Calculated properties

According to r2SCAN, boron interstitial at the coincident-site interface joining RhAl(110) to the O-terminated α-quartz-type SiO2(0001) face (lowest-energy site, one solute atom per 1.25 nm², 10:6 surface unit cell match, twist angle 0°, SiO2 strain 0.9% and -1.1%) (remark: an idealized interface, with no sites tried inside the SiO2; the partner has distorted; a lower structure may exist) has a distance between the boron solute and its closest oxygen neighbor of 1.30 Å, a q_Bader of the B solute of 1.17 e, a Hirshfeld magnetic moment of the boron solute of 0.00 Bohr magnetons and a Voronoi atomic volume of segregated B of 12.2 Å³. According to scalar-relativistic r²SCAN, the isolated neutral Ag–Pb diatomic system (lowest state found, E_int/Vnn, with Vnn the nuclear repulsion energy) (remark: not checked against measurements; lacks spin-orbit coupling, which matters here) has a Coulomb screening function at an internuclear distance of 1.2 Å of 0.00302, a Coulomb screening function at an internuclear distance of 1.3 Å of 0.00212, a Coulomb screening function at an internuclear distance of 1.4 Å of 0.00147, a Coulomb screening function at an internuclear distance of 1.5 Å of 0.00101, a Coulomb screening function at an internuclear distance of 1.6 Å of 0.000687 and a Coulomb screening function at an internuclear distance of 1.8 Å of 0.000288. At the r²SCAN+rVV10 level, tBuNH2 adsorbed on α-quartz SiO2(0001) with 9.7 geminal silanols per nm² (molecularly adsorbed at 0.70 per nm²) shows a shortest O-H···N hydrogen bond length, from surface H to acceptor N of 1.44 Å and a largest adsorption-induced change in C-N bond length of 0.015 Å. According to scalar-relativistic r²SCAN, an isolated pair of neutral Ti and Kr atoms (lowest electronic state found) has an energy separation of the two lowest-lying electronic configurations found at an internuclear distance of 0.3 Å of 0.15 eV, an energy separation of the two lowest-lying electronic configurations found at an internuclear distance of 0.35 Å of 0.29 eV, an energy separation of the two lowest-lying electronic configurations found at an internuclear distance of 0.7 Å of 0.50 eV, an energy separation of the two lowest-lying electronic configurations found at an internuclear distance of 0.8 Å of 0.32 eV, an energy separation of the two lowest-lying electronic configurations found at an internuclear distance of 0.9 Å of 0.15 eV and an energy separation of the two lowest-lying electronic configurations found at an internuclear distance of 1 Å of 0.29 eV. At the r²SCAN+rVV10 level, polar orthorhombic ZrO2 containing Ge on 12.5% of the cation sites in a planar arrangement, adjacent cation planes normal to the a axis being filled in turn (fully relaxed Zr28Ge4O64 supercell) shows a mean BEC of Ge of 4.28 e, a mean BEC of Zr of 5.36 e and a mean BEC of O of -2.61 e. At the rev-vdW-DF2 level, W(110) with adsorbed PH3 and no other surface species or termination layer (molecularly adsorbed at 0.88 per nm²) (remark: the same calculation in r2SCAN+rVV10 missed its lab check; at best metastable, as a reacted form is lower in r2SCAN+rVV10) shows a ΔE_ads (negative means binding) of -1.39 eV. According to r2SCAN, an O atom (bonded to 2 Ga and 2 Zn; 3.46 Å from the defect) at an O vacancy holding two H (charge +2; as one H on metal and a hydroxyl; the missing O was bonded to 2 In and 1 Ga; nearest metals Ga at 1.9 Å, In at 2.1 Å, In at 2.2 Å, Ga at 3.2 Å and Ga at 3.2 Å) in amorphous In-Ga-Zn oxide (In:Ga:Zn = 1:3:2) (remark: not checked against measurements; a learned potential made the glass; without the cell's charged background, about 0.2 eV higher per unit of positive charge; with the core hole its sign may differ) has a ΔEB(O 1s, initial state) with respect to the pristine-film O average of 0.89 eV and a ΔEB(O 1s, initial state) with respect to the same site in the defect-free cell of 0.21 eV. At the r²SCAN+rVV10 level, NH3 on the bare dimer-reconstructed (100) surface of diamond, (2×1) with symmetric dimers (molecularly adsorbed at 0.99 per nm²) shows a substrate deformation energy E_def,sub of 0.91 eV, an adsorbate deformation energy of 0.05 eV, an interaction term of the adsorption energy, with adsorbate and surface in their deformed geometries of -1.98 eV, a nonlocal vdW term of the adsorption energy of -0.21 eV, a ΔZPE_ads of 0.18 eV and a highest harmonic ν̃ of the adsorbate of 3412 1/cm.